Calculated properties

Compound	Symmetry	Case	Method	Remark	Result
Hf5Pd3 intermetallic	P4/mmm, #123	Ni_{Pd} (site 1 of 2), 1/12 substitution	DFT (PBEsol)	-	density of electronic states g(E) within roughly 0.4 eV on either side of the Fermi level 0.792 states/eV per atom
Zr2V3Cr intermetallic	R-3m, #166	Hf_{Zr}, 1/8 substitution	r2SCAN meta-GGA	-	density of electronic states g(E) within roughly 0.4 eV on either side of the Fermi level 1.321 states/eV per atom
Ta3Nb2Fe intermetallic	Cmmm, #65	neutral V_{Ta} (next to 2 Fe, 6 Nb and 6 Ta), 24 atoms/cell	HSE06 hybrid DFT	-	density of electronic states g(E) within roughly 0.4 eV on either side of the Fermi level 0.874 states/eV per atom; spin polarisation in the vicinity of the Fermi level 4.33 %; net magnetic moment of the simulation cell (spin only) 6.617 μB; largest local magnetic moment (spin contribution) 3.042 μB
Pt5S5Se4Te	P3m1, #156	neutral V_{Pt} (site 5 of 5), 45 atoms/cell	TM	-	density of electronic states g(E) within roughly 0.4 eV on either side of the Fermi level 0.307 states/eV per atom
Hf3RhCu2Al3	P31m	Ag substituting for Rh, 1 in 6	r2SCAN meta-GGA	-	density of electronic states g(E) within roughly 0.4 eV on either side of the Fermi level 0.522 states/eV per atom
HfTiSe3Te	P2_1/m, #11	neutral Cu_{i}, 24 atoms/cell	DFT-LDA	-	density of electronic states g(E) within roughly 0.4 eV on either side of the Fermi level 0.472 states/eV per atom
beta-Ti3Au	-	-	mBEEF	-	density of electronic states g(E) within roughly 0.4 eV on either side of the Fermi level 1.008 states/eV per atom
Zr2IrCo intermetallic	R-3m, #166	neutral V_{Zr}, 32 atoms/cell	r²SCAN+rVV10	-	density of electronic states g(E) within roughly 0.4 eV on either side of the Fermi level 0.509 states/eV per atom; spin polarisation in the vicinity of the Fermi level 1.77 %; net magnetic moment of the simulation cell (spin only) 0.211 μB; largest local magnetic moment (spin contribution) 1.679 μB
VPd6CuAu intermetallic	Cm, #8	-	DFT (PBEsol)	-	density of electronic states g(E) within roughly 0.4 eV on either side of the Fermi level 0.958 states/eV per atom; spin polarisation in the vicinity of the Fermi level 13.69 %; largest local magnetic moment (spin contribution) 0.442 μB; enthalpy of mixing ΔH_mix from the C2/m end members VPd6Au2 and VPd6Cu2 3.299 meV per atom
Nb3Mn2Ru intermetallic	P4/mmm, #123	W_{Nb} (next to 8 Mn and 6 Nb), 1/12 substitution	r2SCAN meta-GGA	-	density of electronic states g(E) within roughly 0.4 eV on either side of the Fermi level 0.787 states/eV per atom
Ta3Cu2	I4/mmm	neutral Cu vacancy, 25-atom cell	HSE06 hybrid DFT	-	density of electronic states g(E) within roughly 0.4 eV on either side of the Fermi level 0.440 states/eV per atom
TaW5Mo3 intermetallic	P-1, #2	-	HSEsol	-	density of electronic states g(E) within roughly 0.4 eV on either side of the Fermi level 0.341 states/eV per atom
Ta3Si2	P4/mbm	neutral Ta vacancy (6-fold site), 30-atom cell	r2SCAN meta-GGA	-	density of electronic states g(E) within roughly 0.4 eV on either side of the Fermi level 0.390 states/eV per atom
IrPt2CuAl8	C222	neutral Cu-on-Pt antisite (next to 8 Al and 2 Ir), 36-atom cell	DFT-LDA	-	density of electronic states g(E) within roughly 0.4 eV on either side of the Fermi level 0.413 states/eV per atom
TaNb2CN2	P3m1	-	r2SCAN meta-GGA	-	density of electronic states g(E) within roughly 0.4 eV on either side of the Fermi level 0.301 states/eV per atom
indium telluride In3Te4	R-3m, #166	-	r2SCAN meta-GGA	-	density of electronic states g(E) within roughly 0.4 eV on either side of the Fermi level 0.221 states/eV per atom
calcium palladium germanide Ca6Pd2Ge	P31m, #157	-	BEEF-vdW	-	density of electronic states g(E) within roughly 0.4 eV on either side of the Fermi level 0.625 states/eV per atom
AgCu2SbSe4	I-42m, #121	Sn_{Sb}, 1/4 substitution	DFT (PBEsol)	-	density of electronic states g(E) within roughly 0.4 eV on either side of the Fermi level 0.353 states/eV per atom
strontium silver germanide SrAgGe3	I4mm, #107	-	DFT (PBEsol)	-	density of electronic states g(E) within roughly 0.4 eV on either side of the Fermi level 0.291 states/eV per atom
Ti5Sb3	P63/mcm	W substituting for Ti (8-fold site), 1 in 20	DFT (PBEsol)	-	density of electronic states g(E) within roughly 0.4 eV on either side of the Fermi level 1.005 states/eV per atom; spin polarisation in the vicinity of the Fermi level 3.88 %; net magnetic moment of the simulation cell (spin only) 2.902 μB; largest local magnetic moment (spin contribution) 0.212 μB
Ga3AlN3As	Pm, #6	-	DFT (PBEsol)	-	density of electronic states g(E) within roughly 0.4 eV on either side of the Fermi level 0.057 states/eV per atom
Ca2Zn3InGa4	P-4m2	neutral Ca vacancy, 30-atom cell	DFT (PBEsol)	doubtful: it relaxed to a cell whose proportions differ from the given one's by over 8%	density of electronic states g(E) within roughly 0.4 eV on either side of the Fermi level 0.337 states/eV per atom
ZrNi4Cu intermetallic	F-43m, #216	neutral V_{Cu}, 24 atoms/cell	TM	-	density of electronic states g(E) within roughly 0.4 eV on either side of the Fermi level 0.759 states/eV per atom
YTi2Fe9 intermetallic	R-3m, #166	neutral V_{Fe} (12-fold site), 36 atoms/cell	DFT (PBEsol)	doubtful: it relaxed to a cell whose proportions differ from the given one's by over 8%	density of electronic states g(E) within roughly 0.4 eV on either side of the Fermi level 1.084 states/eV per atom; spin polarisation in the vicinity of the Fermi level -6.27 %; net magnetic moment of the simulation cell (spin only) 34.4 μB; largest local magnetic moment (spin contribution) 1.943 μB
SrAgCuGe2	F222	-	DFT (PBEsol)	-	density of electronic states g(E) within roughly 0.4 eV on either side of the Fermi level 0.339 states/eV per atom
nickel palladium silicide Ni2PdSi4	Cm, #8	-	r2SCAN meta-GGA	-	density of electronic states g(E) within roughly 0.4 eV on either side of the Fermi level 0.325 states/eV per atom; enthalpy of mixing ΔH_mix from the C2/m end members Pd3Si4 and Ni3Si4 40.53 meV per atom
CoPdNi intermetallic	P3m1, #156	Au_{Ni} (site 3 of 4), x_Au = 25%	AM05	-	density of electronic states g(E) within roughly 0.4 eV on either side of the Fermi level 1.122 states/eV per atom; spin polarisation in the vicinity of the Fermi level -57.11 %; net magnetic moment of the simulation cell (spin only) 9.949 μB; largest local magnetic moment (spin contribution) 1.841 μB
Sc4Sb3Se	Cmmm, #65	-	r²SCAN+SOC	-	density of electronic states g(E) within roughly 0.4 eV on either side of the Fermi level 0.333 states/eV per atom
A15 V3Sn	Pm-3n	Rh substituting for Sn, 1 in 8	vdW-DF2	-	density of electronic states g(E) within roughly 0.4 eV on either side of the Fermi level 1.284 states/eV per atom
Ga5Al3N5P3	P3m1	Si substituting for Ga (site 4 of 5), 1 in 15	r²SCAN+SOC	-	density of electronic states g(E) within roughly 0.4 eV on either side of the Fermi level 0.093 states/eV per atom
barium gold antimonide Ba2AuSb	P4/mmm, #123	Sr_{Ba}, x_Sr = 25%	r2SCAN meta-GGA	-	density of electronic states g(E) within roughly 0.4 eV on either side of the Fermi level 0.329 states/eV per atom
In3SnBi intermetallic	P-1, #2	Pb_{Sn}, 1/6 substitution	DFT (PBEsol)	-	density of electronic states g(E) within roughly 0.4 eV on either side of the Fermi level 0.465 states/eV per atom